SevenNet-0 (machine-learned potential) run on Ca2SmIr (Cmcm) finished: lowest optical phonon at the zone centre (negative if imaginary) = 42.43 cm⁻¹
r2SCAN run on IrTi5 (C2/m) finished: volume = 16.2 Å³/atom
MS-PBEl run on CoSn4 (P4/nbm) (remark: doubtful) finished: density of states within about 0.2 eV of the Fermi level = 0.349 states/eV per atom
SevenNet-0 (machine-learned potential) run on Mo15Ta (Pm-3m), +1% biaxial strain in the (001) plane finished: volume = 16.1 Å³/atom
rVV10 run on C8H18N2O4 (C2/m) finished: mean electron effective mass = 2.52 m_e
LDA run on Ag2CaSi2 (I4/mmm) finished: density of states within about 0.2 eV of the Fermi level = 0.280 states/eV per atom
MVS run on HgCdTl4Si2Se8 (P-42m), on the lattice of Tl4CdHgSi2Te8 finished: mean electron effective mass = 0.45 m_e
r²SCAN+rVV10 run on Sn2CdS3 (I4/mmm), I4/mmm order finished: volume = 23.2 Å³/atom
r2SCAN run on Cs3SO4H (P-43m) finished: hole mass (harmonic mean over directions) = 0.579 m_e
HSE06 run on Co5Zr (F-43m), -3.6% uniaxial strain along [111] finished: density of states within about 0.2 eV of the Fermi level = 0.380 states/eV per atom, spin polarisation near the Fermi level = -7.91 %, largest spin moment on one atom = 1.889 μB
r2SCAN run on Pb2ScLiO6 (P-31m) finished: density = 7.347 g/cm³, mean distance to the nearest neighbour = 2.087 Å, lattice constant a = 5.422 Å, lattice constant c = 4.992 Å, mean distance from the Sc site to its 6 nearest neighbours = 2.157 Å
mTASK run on RhV (P4/mmm) finished: density of states within about 0.2 eV of the Fermi level = 0.952 states/eV per atom, mean Fermi velocity = 4.932 10⁵ m/s